Calculated properties

r2SCAN predicts that Ba3P14 (P21/c) has a total magnetic moment per atom of 0.00 μ_B/atom.

r2SCAN gives magnesium diselenite (MgSe2O5) (Pbcn) a mass per unit volume of 4.06 g cm⁻³, a formation energy ΔEcp relative to the most competing phases of -31 meV/atom and a cohesive energy (E_coh) of 4.04 eV per atom.